First-principles data

With r²SCAN, we obtain for a Zn atom (neighbours O at 1.97, 2.05, 2.05 and 2.09 Å; H at 1.72 Å; nearest metal In at 2.91 Å; 1.72 Å from the defect) at interstitial H (charge -1; as H on metal; nearest metals Zn at 1.7 Å, In at 1.8 Å, Zn at 2.8 Å, In at 2.8 Å and Ga at 2.9 Å) in amorphous-phase InGaZnO<sub>4</sub> (remark: such values missed their lab check; a learned potential made the glass; usually not the lowest form at this charge) a ⁶⁷Zn quadrupole coupling constant (C_Q) of 20.4 MHz and an EFG asymmetry parameter η of 0.73.